{"compound": "C2 O6 Rb1 Sm1", "space_group": "C2/c", "system": "(001) face, 6.7-Å-thick slab", "method": "DFT (PBEsol)", "surface energy [J/m^2]": 0.31}
{"compound": "B4 Ti3", "space_group": "Immm", "system": "(010) face, 6.5-Å-thick slab", "method": "MS-B86bl", "remark": "doubtful: it includes the strain energy of another functional's geometry", "surface energy [J/m^2]": 3.68}
{"compound": "Ag1 Cu6", "space_group": "Immm", "system": "(110) face, 8.4-Å-thick slab", "method": "EAM (force field)", "surface energy [J/m^2]": 1.36}
{"compound": "Ag1 Cl6 Cs1 Te1", "space_group": "P312", "system": "(11-20) face, 10.4-Å-thick slab", "method": "optPBE-vdW", "remark": "doubtful: it includes the strain energy of another functional's geometry", "surface energy [J/m^2]": 0.26}
{"compound": "Ge2 Mo1 Ti2", "space_group": "P4/mbm", "system": "(101) face, 12.3-Å-thick slab", "method": "SevenNet-0 (machine-learned potential)", "surface energy [J/m^2]": 1.76}
{"compound": "As1 F5 O1 Rb2", "space_group": "I4mm", "system": "(100) face, 5.9-Å-thick slab", "method": "hybrid DFT (HSE06)", "surface energy [J/m^2]": 0.14}
{"compound": "S1 Sc1 Se1", "space_group": "P-1", "system": "(100) face, 11.2-Å-thick slab", "method": "DFT-LDA", "remark": "doubtful: it includes the strain energy of another functional's geometry", "surface energy [J/m^2]": 0.84}
{"compound": "rutile-type calcium dichloride", "system": "(101) face, 6.9-Å-thick slab", "method": "HSEsol", "remark": "doubtful: it includes the strain energy of another functional's geometry", "surface energy [J/m^2]": 0.31}
{"compound": "Co3Al", "space_group": "P-6m2", "system": "(11-20) surface, 7.7 Å film", "method": "DFT (r2SCAN)", "remark": "doubtful: it includes the strain energy of another functional's geometry", "surface energy [J/m^2]": 2.06}
{"compound": "Co2 Hf3 Ni1 Si3", "space_group": "P3m1", "system": "(11-20) face, 3.9-Å-thick slab", "method": "SevenNet-l3i5 (machine-learned potential)", "surface energy [J/m^2]": 1.73}
{"compound": "Ca1 La1 Zn1", "space_group": "I4mm", "system": "(110) face, 5.1-Å-thick slab", "method": "DFT (PBEsol)", "surface energy [J/m^2]": 0.76}
{"compound": "BaZn", "space_group": "Pm-3m", "system": "(110) surface, 5.6 Å film", "method": "vdW-DF-cx", "remark": "doubtful: it includes the strain energy of another functional's geometry", "surface energy [J/m^2]": 0.80}
{"compound": "RbNaTlBi", "space_group": "R3m", "system": "(11-20) surface, 10.6 Å film", "method": "DFT-LDA", "remark": "doubtful: it includes the strain energy of another functional's geometry", "surface energy [J/m^2]": 0.36}
{"compound": "Au2 In1 Lu2", "space_group": "P4/mbm", "system": "(100) face, 11.6-Å-thick slab", "method": "PET-OMat-S (machine-learned potential)", "surface energy [J/m^2]": 1.18}
{"compound": "Cd2 Th1", "space_group": "P6/mmm", "system": "(10-11) face, 10.6-Å-thick slab", "method": "mBEEF", "remark": "doubtful: it includes the strain energy of another functional's geometry", "surface energy [J/m^2]": 0.88}
{"compound": "Ga1 Hf2 N1", "space_group": "R-3m", "system": "(11-20) face, 7.9-Å-thick slab", "method": "PET-MAD-S 1.6 (machine-learned potential)", "surface energy [J/m^2]": 2.16}
{"compound": "Al2 As1 In1 P2", "space_group": "I-4m2", "system": "(100) face, 8.0-Å-thick slab", "method": "r²SCAN+D4", "surface energy [J/m^2]": 0.96}
{"compound": "Ga4 Rh1", "space_group": "P-42_1c", "system": "(101) face, 7.9-Å-thick slab", "method": "BLYP", "remark": "doubtful: it includes the strain energy of another functional's geometry", "surface energy [J/m^2]": 0.24}
{"compound": "CrPt5", "space_group": "Cmmm", "system": "(010) surface, 17.5 Å film", "method": "MS-PBEl", "remark": "doubtful: it includes the strain energy of another functional's geometry", "surface energy [J/m^2]": 1.86}
{"compound": "Ba1 Ni2 Si1", "space_group": "Pmmn", "system": "(100) face, 10.0-Å-thick slab", "method": "MACE-MPA-0 (machine-learned potential)", "surface energy [J/m^2]": 0.97}
{"compound": "Ga3 Ir2 Pd1", "space_group": "P4/mmm", "system": "(110) face, 10.3-Å-thick slab", "method": "DFT (PBEsol)", "surface energy [J/m^2]": 1.57}
{"compound": "Li1 Se2 Tl1", "space_group": "I-42d", "system": "(110) face, 6.3-Å-thick slab", "method": "WC", "remark": "doubtful: it includes the strain energy of another functional's geometry", "surface energy [J/m^2]": 0.35}
{"compound": "Ag1 Ca1 F4", "space_group": "I4_1/a", "system": "(101) face, 9.9-Å-thick slab", "method": "OFR2", "remark": "doubtful: it includes the strain energy of another functional's geometry", "surface energy [J/m^2]": 0.22}
{"compound": "Ca1 La1 Si2", "space_group": "Cmcm", "system": "(001) face, 9.8-Å-thick slab", "method": "hybrid DFT (HSE06)", "remark": "doubtful: it includes the strain energy of another functional's geometry", "surface energy [J/m^2]": 1.02}